Simulation summary

RbCdYF6 (P312); hybrid DFT (HSE06); computed band gap 7.24 eV
Na2TlInI4 (P2/m); DFT (PBEsol); computed band gap 2.18 eV
Hf3TaCN3 (Pmmm); AM05; computed band gap 0.00 eV
Hf2TiS3Se3 (R3); DFT (r2SCAN); computed band gap 0.50 eV
Cu2Br3Cl (Pm); rVV10+SOC; computed band gap 0.00 eV
LaTeI (P4/nmm); MS1; computed band gap 1.03 eV
TaNbB4 (Pmma), (2,2) superlattice; DFT (PBEsol); computed band gap 0.00 eV
Y2TeS (R-3m); hybrid DFT (HSE06); computed band gap 0.00 eV
CaMgSe2 (P4/mmm), -1.5% isotropic strain within the (100) plane; hybrid DFT (HSE06); computed band gap 2.10 eV
CoNi2 (I4/mmm), +1% isotropic strain within the (001) plane; r2SCAN+SOC; computed band gap 0.00 eV
Ca4BiS2I (I4/mmm); hybrid DFT (HSE06); computed band gap 1.80 eV
scheelite-type BaWO4 (I41/a), -3% isotropic strain within the (001) plane; evGW0@r2SCAN; computed band gap 7.33 eV